Q: What does DFT (PBEsol) give for FeIr (R-3m) (under biaxial strain of -3% in the (0001) plane) (remark: doubtful: the average over energy may be far from the value at the Fermi level itself, and can even change the other way)?
A: The N(E) within ~0.4 eV of E_F is 0.895 states/eV per atom.